Simulation summary

r2SCAN+D3(BJ) gives Al₃B₃As₄Sb₂ (P3m1, #156) (remark: doubtful: it includes the strain energy of another functional's geometry) an enthalpy of formation of 0.0 eV/atom.
r2SCAN gives Sc₃TiO (Pm-3m, #221) (remark: not the ground state) an enthalpy of formation of -1.2 eV/atom.
PET-MAD-S 1.6 (machine-learned potential) gives ordered Cs₀.₅Rb₀.₅CuF₃ (I422, #97) an enthalpy of formation of -2.3 eV/atom.
HSE06 predicts that BaNiO₂ (P3₁21, #152) has an enthalpy of formation of -2.0 eV/atom.
PET-MAD-S 1.6 (machine-learned potential) predicts that Nb2Sn3Pb (Fdd2) has an enthalpy of formation of -0.1 eV/atom.
MS-PBEl predicts that InGa₂BSb₄ (P-4m2, #115) (remark: doubtful: it includes the strain energy of another functional's geometry) has an enthalpy of formation of 0.1 eV/atom.
MACE-MPA-0 (machine-learned potential) gives Ti₃Rh₂Cu (P-3m1, #164) an enthalpy of formation of -0.5 eV/atom.
r2SCAN predicts that Cu2CdGeSe4 (Aem2) has an enthalpy of formation of -0.4 eV/atom.
r2SCAN+rVV10 predicts that CoPt3Ni4 (C2/m) (remark: doubtful: it includes the strain energy of another functional's geometry) has an enthalpy of formation of -0.1 eV/atom.
PBEsol+D3 gives Ga3AlNSb3 (Pmm2) (remark: doubtful: it includes the strain energy of another functional's geometry) an enthalpy of formation of 0.0 eV/atom.
r2SCAN predicts that Pt₂PbSn (Fdd2, #43) has an enthalpy of formation of -0.5 eV/atom.
r2SCAN-L gives YbFe₂Ge₂ (I4/mmm, #139) (FM state) (remark: doubtful) an enthalpy of formation of -0.4 eV/atom.
PBEsol predicts that NbTiIr₆ (P-6m2, #187) has an enthalpy of formation of -0.7 eV/atom.
r2SCAN gives RhGe2 (Fm-3m) an enthalpy of formation of -0.3 eV/atom.
HSE06 gives NbW₂CoAl₂ (Pmma, #51) an enthalpy of formation of 0.1 eV/atom.
LAK gives RaCaScSbO₆ (F-43m, #216) an enthalpy of formation of -2.9 eV/atom.